Calculated properties

Crystal, Case, Theory, Remark, Result
interstitial O atom in the vicinity of the a-HfO2/a-InGaZnO4 interface, "1.1 Å into the amorphous InGaZnO4 from interface 1, bonded to 1 Hf + 1 O + 1 Zn at charge +2, bonded to 2 In + 1 Zn at charge -2, Fermi level at the VBM of amorphous InGaZnO4, against O2 molecules", HISS, one site in one model; includes a wider rearrangement of the stack; the defect moves or rebonds away from this site; not converged with the cell's size; not checked against measurements, formation energy (charge +2) -2.83 eV; formation energy (charge -1) 2.03 eV; formation energy (charge -2) 4.41 eV
CH3CHOH adsorbed on Rh(111) precovered with 1.9 (Cp) per nm², 1.57 nm² cell, rev-vdW-DF2, this method missed its lab check on clean surfaces, "formation energy (against CH4(g), H2O(g) and H2(g)) 1.42 eV"
B on Si's site near the interface of pseudomorphic Si0.75Ge0.25 on Si(001), "2.0 Å into the Si from interface 1, at a site bonded to 4 Si, Fermi level at the VBM of Si0.75Ge0.25, against α-rhombohedral B and Si", HISS, one site in one model; not checked against measurements, formation energy (charge -1) 1.38 eV
Ti(CH3CH(CH3)O)3(CH3C(CH3)O) adsorbed on Si/Ti-terminated Ti5Si3(0001), -, rev-vdW-DF2, this method missed its lab check; the program warned about an electronic state, "formation energy (against Ti(s), CH4(g), H2O(g) and H2(g)) 1.32 eV"